When Zn3STe2 (space group P3m1) (+1% uniaxial strain along [1-100], other dimensions held) is calculated with PBEsol+D3, the calculated Eg^dir is 0.385 eV.

We ran MS0 on AlAs₂In₅P₄ (space group P3m1, trigonal) and found that its calculated Eg^dir is 0.680 eV.

We ran DFT-HSE06 on CsP₂TlZn₂ (space group P3̄m1, trigonal) and found that its calculated Eg^dir is 1.365 eV.

We ran optB86b-vdW on C₁₄H₁₈Br₂At₂N₂ (space group P1̄, triclinic) and found that its calculated Eg^dir is 2.411 eV.

We ran HSE06+D3 on Sb₂Se₂Te (space group R3̄m, rhombohedral) (uniaxial strain ε = -2% along [112̄0]) and found that its calculated Eg^dir is 0.849 eV, its total energy per atom referenced to zero strain is 2.461 meV/atom and its stress along the uniaxial loading direction (positive for tension) is -1.365 GPa.

When Cs2InH5 (space group P4/mmm) (+2% uniaxial strain along [110], other dimensions held) is calculated with DFT (LDA), the calculated Eg^dir is 1.684 eV.

We ran DFT (LDA) on WO3 (space group P-421m) (+4.5% shear strain between [110] and [001]) and found that its calculated Eg^dir is 1.122 eV. In experiments on unstrained WO3 (P21/c), the smallest direct gap is 3.5 eV (direct optical gap, photoelectrochemical).

We ran optB88-vdW on CS₂ (space group P4₂/mnm, tetragonal) and found that its calculated Eg^dir is 2.754 eV.

We ran HISS+SOC on O₇Si₂Y₂ (space group C2/m, monoclinic) (using the La₂Si₂O₇ cell parameters) and found that its calculated Eg^dir is 6.833 eV.

When CH₃SiNO (space group Pnma, orthorhombic) (using the CH₃GeNO cell parameters) is calculated with r²SCANh+SOC, the calculated Eg^dir is 7.057 eV.

We ran DFT-PBEsol on Li₂S₆SiY₂ (space group Cc, monoclinic) and found that its calculated Eg^dir is 2.285 eV.

We ran DFT-HSE06 on InGaTe2 (space group I222) (at 0.5 GPa) and found that its calculated Eg^dir is 0.395 eV.

When OP₂Yb₄ (space group I4/mmm, tetragonal) is calculated with DFT-HSE06 (remark: 4f levels left out), the calculated Eg^dir is 1.884 eV and the median of the optical transition energies is 5.330 eV.

We ran DFT-HSE06 on BaGeO₈V₂ (space group P3̄m1, trigonal) and found that its calculated Eg^dir is 4.755 eV.

We ran DFT-HSE06 on ordered Mg₀.₅Hg₀.₂₅Zn₀.₂₅S (space group Cm, monoclinic) (+3% isotropic strain within the (010) plane) and found that its calculated Eg^dir is 2.147 eV, its median of the optical transition energies is 7.287 eV, its total energy per atom referenced to zero strain is 13.27 meV/atom and its mean in-plane stress σ∥ (positive = tensile) is 3.168 GPa.

We ran DD-r²SCANH on ordered Al₀.₅Ga₀.₅Te (space group Cm, monoclinic) (+1.5% isotropic strain within the (001) plane) and found that its calculated Eg^dir is 1.829 eV.

When InSiO (space group R-3m) is calculated with AM05+U+SOC (remark: doubtful: the gap is so narrow that the bands may be crossed or inverted), the calculated Eg^dir is 0.156 eV.

We ran RS-DDH+SOC on Kr (space group Im3̄m, cubic) and found that its calculated Eg^dir is 11.63 eV. Experimentally, Kr (solid, Fm-3m) has a band gap of 11.6 eV (single crystal).

We ran DFT-HSE06 on AgCoS2 (space group P63/mmc) and found that its calculated Eg^dir is 2.317 eV and its median of the optical transition energies is 4.490 eV.

When TlPtBiO6 (space group P312) is calculated with DFT-HSE06 (remark: doubtful), the calculated Eg^dir is 1.213 eV.

When ScZrTaO6 (space group P-31c) is calculated with DFT-HSE06, the calculated Eg^dir is 5.294 eV and the directionally averaged hole effective mass (harmonic mean) is 1.095 m_e.

We ran GW (G0W0@PBEsol) on Zr3TiO8 (space group P-43m) (at 7.5 GPa) and found that its calculated Eg^dir is 5.482 eV.

We ran optPBE-vdW on C₂CoLa (space group P4₁, tetragonal) (using the LaRuC₂ cell parameters) (remark: doubtful: the gap is so narrow that the bands may be crossed or inverted) and found that its calculated Eg^dir is 0.127 eV.

When C₄CoCsO₄ (space group I4̄, tetragonal) is calculated with DFT-PBEsol, the calculated Eg^dir is 4.019 eV.

We ran DD-r²SCANH on MgO₈S₂Sr (space group R3̄, rhombohedral) and found that its calculated Eg^dir is 10.63 eV.

When Mo₃S₅Se (space group P3m1, trigonal) is calculated with rev-vdW-DF2, the calculated Eg^dir is 1.213 eV.

We ran DFT-HSE06 on CoPS (space group P213) and found that its calculated Eg^dir is 2.435 eV.

We ran DFT-PBEsol on ordered KSn₂Se₀.₅S₃.₅ (space group P1, triclinic) (+3% isotropic strain within the (010) plane) and found that its calculated Eg^dir is 1.799 eV.

We ran PBEsol0 on Al₂In₄PSb₅ (space group P3m1, trigonal) and found that its calculated Eg^dir is 0.587 eV.

We ran rVV10 on C₅H₉NO₆S (space group P1̄, triclinic) (+3% [001] uniaxial strain, lateral dimensions fixed) and found that its calculated Eg^dir is 3.164 eV.

When Cs5AuO2Te (space group P4/mmm) (+1.5% uniaxial strain along [001]) is calculated with DFT-HSE06, the calculated Eg^dir is 2.191 eV, the median of the optical transition energies is 6.957 eV, the total energy per atom referenced to zero strain is 0.697 meV/atom and the stress along the uniaxial loading direction (positive for tension) is 0.391 GPa.

When ordered Ga₀.₃₇₅Al₀.₆₂₅As₀.₃₇₅Sb₀.₆₂₅ (space group R3m, rhombohedral) is calculated with r²SCAN0+SOC, the calculated Eg^dir is 1.034 eV.